With revPBE, we obtain for YLuO3 (11-20) [P3m1] (3.6 Å slab) an ionization energy of 4.28 eV.

With DFT-r2SCAN, we obtain for the (100) surface of NiCu6 [C2/m] (12.4 Å film) a surface energy of 1.75 J/m².

Calculations on ordered Cd0.25Hg0.75Se [P-43m] with DFT-PBE (remark: doubtful) yield a longitudinal speed of sound in a polycrystal of 2.906 km/s, a transverse speed of sound in a polycrystal of 1.308 km/s and an elastic Debye temperature of 140.4 K.

With DFT-HSE06, we obtain for ordered Sn0.2Si0.8C [R3m] a theoretical widest gap near the Fermi level of 1.560 eV and a theoretical gap between filled and empty levels of 1.560 eV.